Calculated properties

When a neutral V$_\text{Ge}$ center (8-fold site) in Ru$_3$PtNi$_3$Ge$_4$ (P3m1) (33-atom supercell, referenced to the pure elements) is calculated with BEEF-vdW (remark: doubtful: it includes the strain energy of another functional's geometry), the E$_{form}$ is 2.52 eV.

We ran DFT (PBEsol) on the (100) facet of Sc$_4$GeS$_3$ (I4/mmm) (7.8 Å thick) (remark: doubtful) and found that its DOS within ~0.2 eV of E$_F$ is 0.331 states/eV per atom.

We ran DFT (r2SCAN) on the (100) facet of PbTe$_2$ (I4/mcm) (13.8 Å thick) and found that its specific surface energy is 0.28 J/m².

When the (100) facet of TiIr$_2$Ga (I4/mmm) (6.1 Å thick) is calculated with DFT (r2SCAN), the WF is 4.58 eV.

When Pd substituting for Li in LiSb3O8 (P21/c) (1 in 4) is calculated with DFT (LDA) (remark: doubtful: it includes the strain energy of another functional's geometry), the substitution energy is 4.59 eV.

In experiments on undoped Si3N4 (amorphous), the band gap is 5.0 eV (298 K). We ran B3PW91 on a Pb$_\text{Si}$ center in β-trisilicon tetranitride (with 8.33% lead) and found that its computed largest gap near E$_F$ is 4.446 eV and its computed gap between the highest occupied and lowest unoccupied levels is 4.446 eV.

When RhClI$_2$ (C2/m) is calculated with HSE06+D3, the lattice parameter a is 6.675 Å, the cell parameter along the b axis is 11.10 Å, the c lattice constant is 6.867 Å, the density is 5.362 g/cm3, the average nearest-neighbor distance ⟨d$_{NN}$⟩ is 2.502 Å and the angle β between the conventional lattice vectors a and c is 107.3 °.

When a Hf$_\text{K}$ center in C14 Laves phase KAg$_2$ (substituted fraction x = 1/12) is calculated with r2SCAN+D3(BJ)-ATM+SOC, the DOS within ~0.4 eV of E$_F$ is 0.368 states/eV per atom.

When the (110) surface of HfIrCoAl (F-43m) (6.5 Å film) is calculated with vdW-DF-cx (remark: doubtful: it includes the strain energy of another functional's geometry), the specific surface energy is 2.43 J/m².

As measured, undoped SiO2 (phase not stated) has a band gap of 9.0 eV (indirect). We ran hybrid DFT (HSE06) on a N$_\text{O}$ center (site 1 of 3) in silicon(IV) oxide (I4$_1$/amd) (with 3.12% nitrogen) and found that its computed largest gap near E$_F$ is 3.523 eV, its computed gap between the highest occupied and lowest unoccupied levels is 2.805 eV, its net μ$_{spin}$ per cell is 1 μ_B and its maximum atom-resolved spin moment is 0.612 μ_B.

We ran DFT (PBEsol) on Sr$_2$Pd$_4$Zn$_3$Al (P$\bar{4}$m2) and found that its DOS within ~0.4 eV of E$_F$ is 0.398 states/eV per atom.

When Mn$_2$AlGa$_5$ (C222) is calculated with HISS (remark: doubtful), the volume is 16.6 A^3/atom.